Computed values

1. non-crystalline SiO2 bearing 4.1 fluorine atoms per nm², etch step (*O)SiF3 + HF(g) + NH3(g) → *OH + NH3(g) + SiF4(g) (HF breaking the last Si-O back bond, with NH3 as the proton's relay; once the site has reacted with 2 HF), initial d(Si-F) = 1.56, 1.57, 1.57 Å and d(Si-O) = 1.60 Å at the reacting Si, 1.60 Å bond broken, cell area 1.45 nm²: rev-vdW-DF2//r2SCAN+rVV10 (remark: r2SCAN+rVV10 missed its lab check on barriers; a barrierless path may exist; a higher saddle may lie on the way; one patch of a glass that a learned potential made; one site of one small amorphous model; the saddle covers only a later part of the step; the surface is metastable, as it has a lower form) transition-state energy (relative to the separated reactants) -0.70 eV
2. gaseous PtH(SH)Cl2(CO)2: ωB97X-D3(BJ) dipole moment 3.52 D
3. formation of [InBr2(H2O)4]⁺ from [InBr(H2O)5]²⁺ and Br⁻ in water with loss of H2O: r2SCAN-D4/SMD//B3LYP-D4 with 12 explicit outer waters (remark: the same calculation in ωB97M-V/SMD missed its lab check; the method's mean absolute error on like measurements is 2.9 log units) log10 of the binding constant at 25 °C 1.4
4. fluorinated m-HfO2(001) with 7.6 bridging F/nm², Mo atom (in F5Mo; bonded to 5 F, and to O of the surface) of reacted MoF6 (split into F5Mo (on Hf and O) and F (on Hf)), surface concentration Γ = 0.95 nm⁻²: r2SCAN on r2SCAN+rVV10 geometries (remark: one of several forms of this termination; the surface is metastable, as it has a lower form; other products may be lower) Bader charge of Mo (ground state) 3.12 e